Calculated properties

Formula & Symmetry & System & Functional & Result \\
\hline
Ag$_2$HgSiTeS$_3$ & Cm, No. 8 & - & r²SCAN+rVV10 & net spin moment 0.00 μB/atom \\
HfNiSi & Pnma & (210) surface, no spin & r²SCAN & workfunction 4.36 eV \\
W3Se6S4 & C2 & (001) surface & r²SCAN+rVV10 & surface energy per unit area 0.13 J m⁻² \\
Hf$_6$Ti$_{20}$FeC$_{27}$ (hafnium titanium iron carbide) & Fm$\bar{3}$m, No. 225 & - & r²SCAN & mean atomic volume 10.6 Å3/atom \\